{"compound": "bare anatase TiO2(101)", "system": "band of the symmetric Mo-O stretch of O bonded to Mo and Ti (one mode per cell) at the reacting site after the step MoO2Cl* → MoO2* + Cl* (earlier: MoO2Cl2 dissociates at its bond to Cl), 1.2 nm² cell", "method": "PBEsol", "remark": "not checked against measurements; the product may have lower forms", "IR intensity per cell from the dynamic dipole normal to the surface [km/mol]": 76}
{"compound": "otherwise H-covered Si(001)-2×1", "system": "reaction SiHCl3(g) → SiHCl2* + Cl* (dissociative adsorption; SiHCl2 goes to the P atom and Cl to the Si atom) at the two atoms of one dimer (bare Si and bare P), 2.36 nm² cell", "method": "transition-state theory on HSE06-D3(BJ)//r2SCAN+rVV10 with a ωB97M-V cluster correction", "remark": "r2SCAN+rVV10 missed its lab check on barriers", "log10 of the gas-surface reaction rate in s⁻¹ per free site at a reactant gas pressure of 1 Torr and 400 °C": -1.3, "log10 of the gas-surface reaction rate in s⁻¹ per free site at a reactant gas pressure of 1 Torr and 600 °C": -0.8, "log10 of the gas-surface reaction rate in s⁻¹ per free site at a reactant gas pressure of 1 Torr and 800 °C": -0.4, "log10 of the gas-surface reaction rate in s⁻¹ per free site at a reactant gas pressure of 1 Torr and 1000 °C": -0.1, "log₁₀ of the first-order rate constant for reaction from the adsorbed state, in s⁻¹, at 400 °C": 6.4, "log₁₀ of the first-order rate constant for reaction from the adsorbed state, in s⁻¹, at 600 °C": 7.6}
{"compound": "Ti(NMe2)4 adsorbed on bare bixbyite In2O3(111)", "system": "coverage 0.56 × 10¹⁴ cm⁻², molecular state", "method": "r2SCAN+rVV10", "slab deformation energy [eV]": 0.48, "adsorbate contribution to the deformation energy [eV]": 1.72, "interaction energy of adsorbate and substrate frozen in their adsorbed geometries [eV]": -5.02, "nonlocal dispersion contribution to the adsorption energy [eV]": -1.03}
{"compound": "LiF surface with (100) orientation", "system": "ligand transfer F* + AlH(CH3)2 → H* + AlF(CH3)2, which hands H to a top Li atom (originally bonded to 5 F), 1.18 nm^2 surface supercell", "method": "RPBE//r2SCAN+rVV10", "remark": "not checked against measurements", "E_ads of the reactant prior to reaction (more negative = stronger binding) [eV]": -0.44}
{"compound": "antipolar Pbca phase of HfO2 with Gd substituted on 12.5% of the cation sites and 3.12% of the O sites vacant for charge compensation", "system": "Hf28Gd4O62 SQS supercell, one configuration, matched to the polar phase's (001) plane at -2% biaxial strain, own lowest-energy orientation", "method": "r2SCAN", "remark": "not checked against measurements", "energy referenced to the polar Pca21 film [meV per formula unit]": -31.4}
{"compound": "Ir(cod)* ⟶ Ir(cyclo[CH2CH2CHCHCH2CHCHCH])* + H* over iridium(100)", "system": "cod: 1,5-cyclooctadiene", "method": "harmonic transition-state theory on rev-vdW-DF2", "remark": "this method missed its lab check on barriers", "base-10 logarithm of the forward reaction rate constant in s⁻¹ at 200 °C": 4.3, "base-10 logarithm of the forward reaction rate constant in s⁻¹ at 300 °C": 5.8, "base-10 logarithm of the forward reaction rate constant in s⁻¹ at 400 °C": 6.9, "lg(k_rev/s⁻¹) at 300 °C, site-normalised, unit coverages": 4.1}
{"compound": "a-InGaO (In:Ga = 1:2)", "system": "O atom (bonded to 1 In and 2 Ga at 1.86 to 2.19 Å), defect-free, melt-quenched sample 5", "method": "r2SCAN", "remark": "such values missed their lab check; a learned potential made the glass", "electric quadrupole coupling constant C_Q of the O-17 nucleus [MHz]": 6.15, "EFG asymmetry parameter η": 0.13}
{"compound": "2H-molybdenum(IV) selenide", "system": "interstitial Au", "method": "DD-RSH-CAM", "nearest-neighbor Au-Se distance (charge state +1) [angstrom]": 2.34}
{"compound": "β-Si3N4(0001) with 6.0 NH2 and 6.0 NH per nm²", "system": "etch step (*N)SiF3 + SF4(g) → *N(SF3) + SiF4(g) (SF4 breaking the last Si-N back bond; once the site has reacted with 2 HF; the site also has a dative bond), 1.50 nm² cell", "method": "r2SCAN+rVV10", "remark": "not checked against measurements; a better way to the gas may need less; other bonds change too; the reference surface relaxed to a lower form", "desorption energy of the gas-phase product [eV]": 0.35}
{"compound": "O vacancy with added NH near the interface of amorphous HfO2 on amorphous In2O3", "system": "at a depth of 0.6 Å in amorphous In2O3 from interface 1", "method": "HSE06", "remark": "one site in one model; a lower state of another sort isn't counted; a lower structure may be missing; the passivant doesn't stay bonded at the defect; includes a wider rearrangement of the stack; not checked against measurements", "Eb vs. free NH radical (EF = E_VBM of a-In2O3, positive if bound) [eV]": 8.37, "binding energy of NH relative to the free radical (Fermi energy at the centre of the band gap of amorphous In2O3, positive if favourable) [eV]": 4.30}
{"compound": "monoclinic gallium sesquioxide", "system": "C-for-O substitution next to a Fe-for-Ga substitution, charge +1, spin 2, on the Ga site with 6 O at a mean 2.00 Å and the O site with 3 Ga at a mean 1.87 Å, about Cs symmetry, nucleus: C with 1 O at 1.44 Å, 2 Ga at 1.99 Å and 1 Fe at 2.09 Å, part of the defect, 2.09 Å from the atom with the most spin", "method": "r2SCAN on HSE06 geometries", "remark": "may be spin-contaminated", "N↑ − N↓ in the atom's Voronoi cell [electrons]": -0.316}
{"compound": "bare Pd(111) slab", "system": "O atom (in C5O5W; bonded to C; O-C 1.16 Å; one of 4 alike) of reacted W(CO)6 (split into C5O5W (on Pd) and CO (on Pd)), at a coverage of 0.95/nm²", "method": "PBEsol ΔSCF on r2SCAN+rVV10 geometries", "remark": "its lab check passed, but had no case like this; other products may be lower", "O 1s binding energy (referenced to the Fermi level, calibrated to one measured line) [eV]": 531.25}